DFT results

Crystal	Symmetry	Functional	Result
AuF (gold(I) fluoride)	I4_1/amd	r2SCAN	theoretical band gap 0.76 eV
GdAg2	I4/mmm	r2SCAN	interband ε2 (0.5 eV) 25; interband ε2 (0.75 eV) 15; interband ε2 (1 eV) 16; interband ε2 (1.25 eV) 19; interband ε2 (1.5 eV) 21; interband ε2 (2 eV) 18
YNiZn4	P-6m2	r2SCAN	resistivity times mean free path along worst axis 13.7 ×10⁻¹⁶ Ω m²
Hf2NbCo	P4/mmm	r2SCAN	volume 18.0 Å³ per atom
Mg6Cu2Zn	Immm	r2SCAN	electrons per atom (filled shells, Cu 3d) 9.9; band centre from the Fermi level (filled shells, Cu 3d) -3.43 eV; electrons per atom (filled shells, Zn 3d) 10; band centre from the Fermi level (filled shells, Zn 3d) -7.54 eV
Mn7(PO4)6	P-1	r2SCAN+U	volume 11.6 Å³ per atom
PdSeO3	Pnma	r2SCAN	electron density of states mass 1.8 m_e; effective density of conduction states at 300 K 6e+19 per cm³; distance to the next conduction band 0.12 eV; hole mass 2.2 m_e; hole density of states mass 3.9 m_e; effective density of valence states at 300 K 1.9e+20 per cm³
MgIn5Ga2	I4/mmm	r2SCAN	nearest neighbours (Ga–Ga) 3.07 Å; nearest neighbours (In–In) 3.07 Å; nearest neighbours (Mg–In) 3.07 Å
ScZr9Al2	P4/mmm	r2SCAN	interband ε2 (0.5 eV) 88; interband ε2 (0.75 eV) 71; interband ε2 (1 eV) 52; interband ε2 (1.25 eV) 43; interband ε2 (1.5 eV) 33; interband ε2 (2 eV) 22
Rb2KCdBr5	I4/mcm	r2SCAN+rVV10 shifted to the HSE06 gap	refractive index at long wavelengths 1.73; electronic permittivity 2.99; refractive index at 589 nm 1.76; birefringence at long wavelengths 0.013; birefringence at 589 nm 0.015; Abbe number 31
MgAgGa2	P4/mmm	r2SCAN	reflectance (450 nm) 78 %; reflectance (550 nm) 77 %; reflectance (633 nm) 74 %; reflectance (650 nm) 73 %
CaGaAlSe4	P4/nbm	r2SCAN+rVV10	electron density of states mass 0.37 m_e; effective density of conduction states at 300 K 5.6e+18 per cm³; distance to the next conduction band 0.70 eV; hole mass 0.72 m_e; hole density of states mass 2.1 m_e; effective density of valence states at 300 K 7.7e+19 per cm³
Cu2HgCl4	P-42m	r2SCAN shifted to the HSE06 gap	refractive index at 589 nm (across c) 2.25; refractive index at 589 nm (along c) 2.73
V2SiTe4	P21/c	r2SCAN+rVV10	magnetic moment 0.00 μB per atom
Y5Rh4Au	P4/mmm	r2SCAN	states at the Fermi level 0.46 per eV per atom
MnIn2SbSe6	C2/c	r2SCAN+rVV10	states at Fermi level with spin-orbit coupling 0.31 per eV per atom
Sc3Ru2Sn	P4/mmm	r2SCAN	unscreened plasma energy of free electrons 4.50 eV; least unscreened plasma energy over polarisations 3.83 eV; lowest plasmon 13.74 eV; plasmonic quality −ε1/ε2 at 633 nm 0.07; sunlight absorbed by an opaque piece 44 %; daylight through a 10 nm film 26 %
Ga8Al3	C2/m	r2SCAN	permittivity at 633 nm (ε1) -64; permittivity at 633 nm (ε2) 16
GaSBr	Pmn2_1	r2SCAN+rVV10 shifted to the HSE06 gap	refractive index at 589 nm (along a) 2.20; refractive index at 589 nm (along b) 2.22; refractive index at 589 nm (along c) 2.23
LaZr3F15	R3m	r2SCAN	volume 14.5 Å³ per atom
Y3Ir2Au	P4/mmm	r2SCAN	nearest neighbours (Y–Ir) 2.95 Å; nearest neighbours (Y–Au) 3.11 Å
C12H8Ca2O6	P2_1/c	r2SCAN+rVV10	bulk modulus 38 GPa
YZr5	Amm2	r2SCAN	field gradient Vzz (Y) -5.78 ×10²¹ V/m²; field gradient's asymmetry (Y) 0.63
SrMg3Zn	P2_1/m	r2SCAN	unscreened plasma energy of free electrons 4.01 eV; least unscreened plasma energy over polarisations 3.54 eV; lowest plasmon 10.29 eV; plasmonic quality −ε1/ε2 at 633 nm 1.1; sunlight absorbed by an opaque piece 25 %; daylight through a 10 nm film 27 %